DFT results

Task: estimate the r2SCAN shifted to the HSE06 gap result for BiBeF5 in C2/c, no. 15.
Answer: onset of direct absorption at 1 per μm 5.86 eV, calculated onset above band gap 0.09 eV, onset of direct absorption at 10 per μm 5.89 eV, direct absorption at 589 nm 0.00 per μm and efficiency of an ideal solar cell 0.5 μm thick by direct absorption 0.0 %

Q: What does r2SCAN+U shifted to the HSE06 gap give for Li2Co3F8 in C2/m, no. 12?
A: The onset of direct absorption at 1 per μm is 4.91 eV, the calculated onset above band gap is 0.14 eV, the onset of direct absorption at 10 per μm is 8.37 eV, the direct absorption at 589 nm is 0.00 per μm and the efficiency of an ideal solar cell 0.5 μm thick by direct absorption is 0.0 %.